DFT results

diamond(100)-(2×1) with each dimer atom capped by one H, plus 3.0 nm⁻² adsorbed HF, 1.01 nm² cell
functional: r2SCAN+rVV10
remark: a rebuilt layer, which a real surface needn't reach; this method missed its lab check on level shifts
highest occupied state of the slab's upper half relative to the vacuum level: -5.17 eV
vacuum-referenced CBM projected on the upper half of the slab: -0.76 eV

bixbyite In2O3(111) with a bridging hydroxyl coverage of 3.4 OH/nm², reaction O-GaMe2* + H2O → O-GaMe(OH)* + CH4 (co-reactant's ligand exchange; following O-H* + GaMe3 → O-GaMe2* + CH4; the grafted Ga is bonded to one O and one OH of the surface), 1.78 nm² cell
functional: ωB97M-V//r2SCAN+rVV10
remark: r2SCAN+rVV10 missed its lab check on barriers; the barrier may be largely the molecule's release from another site
E_act, greatest rise from an energy minimum to a first-order saddle point: 1.51 eV
saddle-point energy relative to the separated reactants: 0.43 eV